t-phase HfO2 (P42/nmc) with 3.12% Ca (cation-site basis) and 1.56% compensating O vacancies (O-site basis), in-plane cell vectors of the polar phase's (111) plane scaled by +1% biaxial strain, own orientation of lowest energy, one special quasi-random Hf31CaO63 cell by HSE06 on r2SCAN+rVV10 geometries (remark: not checked against measurements; the tetragonal cell is distorted, and is tetragonal only on average) → calculated band gap Eg (counting any defect levels) 5.97 eV
polar orthorhombic (Pca21) Hf0.5Zr0.5O2 with Co on 6.25% of the cation sites and compensating vacancies on 3.12% of the O sites, fully relaxed at zero stress, one Hf15Zr15Co2O62 special quasirandom structure, uniform switching path that exchanges the polar and spacer layers by HSE06 on r2SCAN+rVV10 geometries → calculated band gap Eg (at the transition state) 4.57 eV
polar orthorhombic (Pca21) Hf0.5Zr0.5O2 with Si on 6.25% of the cation sites, (001) film at -3% biaxial strain, one quasi-random Hf15Zr15Si2O64 cell, uniform polarization reversal with the polar and spacer layers swapping roles by HSE06 on r2SCAN+rVV10 geometries → calculated band gap Eg (at the transition state) 5.66 eV
polar orthorhombic (Pca21) Hf0.5Zr0.5O2 with Ge on 6.25% of the cation sites, (001) film at -3% biaxial strain, one quasi-random Hf15Zr15Ge2O64 cell by HSE06 on r2SCAN+rVV10 geometries (remark: not checked against measurements) → calculated band gap Eg (counting any defect levels) 5.38 eV
tetragonal (P42/nmc) ZrO2 with Y on 12.5% of the cation sites and Ta on 12.5% of the cation sites, stress-free, one quasi-random Zr24Y4Ta4O64 cell by HSE06 on r2SCAN+rVV10 geometries (remark: not checked against measurements) → calculated band gap Eg (counting any defect levels) 5.40 eV
anatase polymorph of TiO2 with substitution of 1 Ti by V and 1 O by N in every 8 formula units, lowest-energy arrangement identified, zero stress, space group Cm (No. 8) by HSE06 on r2SCAN+rVV10 geometries (remark: not checked against measurements) → calculated band gap Eg 3.02 eV
monoclinic (P21/c) HfO2 with Al on 6.25% of the cation sites and compensating vacancies on 1.56% of the O sites, clamped to the polar phase's (111) plane at -2% biaxial strain, in its own lowest orientation, one quasi-random Hf30Al2O63 cell by r2SCAN (remark: not checked against measurements; the monoclinic phase is strongly distorted) → calculated band gap Eg (counting any defect levels) 4.52 eV
gadolinium-doped ZrO2, monoclinic P21/c polymorph, 6.25% cation-site substitution, 1.56% of O sites vacant as compensation, in-plane cell vectors of the polar phase's (111) plane scaled by +3% biaxial strain, own orientation of lowest energy, one special quasi-random Zr30Gd2O63 cell by r2SCAN+rVV10 (remark: not checked against measurements; 4f levels left out) → calculated band gap Eg (counting any defect levels) 4.12 eV
Ca-W co-doped m-ZrO2 (P21/c), 6.25 cat% Ca and 6.25 cat% W, no applied stress, one SQS realization with cell contents Zr28Ca2W2O64 by HSE06 (remark: not checked against measurements) → calculated band gap Eg (counting any defect levels) 4.04 eV
180° ferroelectric domain wall lying in the (21-30) plane of wurtzite AlN, IDB*-type boundary kinked every 2½ cells, advancing by displacement of its kinks, biaxially strained by +5% in the plane normal to the polar axis by r2SCAN+rVV10 (remark: not checked against measurements; small changes of the gap are unreliable) → calculated band gap Eg (of a single domain, on the supercell's k-mesh) 3.86 eV, calculated band gap Eg (with the walls, on the supercell's k-mesh) 3.78 eV, upward shift of the valence band top from its single-domain position 0.06 eV, conduction band edge energy referenced to the single-domain conduction band edge -0.03 eV
anatase cell of 16 TiO2 units in which magnesium replaces 1 of the titanium atoms and fluorine replaces 2 of the oxygen atoms, space group C2, fully optimized lattice, most stable atomic arrangement found by LDA (remark: not checked against measurements) → calculated band gap Eg 2.11 eV
monoclinic (P21/c) ZrO2 with Fe on 12.5% of the cation sites and compensating vacancies on 3.12% of the O sites, stress-free, one quasi-random Zr28Fe4O62 cell by HSE06 (remark: not checked against measurements) → calculated band gap Eg (counting any defect levels) 3.86 eV